DFT (r2SCAN) predicts that a Ga atom (bonded to 4 O and 1 H; to 4 O without the defect; 1.86 Å from the defect) at an O vacancy holding one H (charge +1; as H on metal; the missing O was bonded to 1 Ga and 2 Zn; nearest metals Zn at 1.9 Å, Zn at 2.1 Å, Ga at 2.1 Å, Zn at 2.8 Å and In at 3.3 Å) in amorphous InGaZnO4 (remark: such values missed their lab check; a learned potential made the glass; includes a lasting rearrangement of the glass) has a ⁷¹Ga QCC (C_Q) of -16.8 MHz and an EFG asymmetry parameter η of 0.67.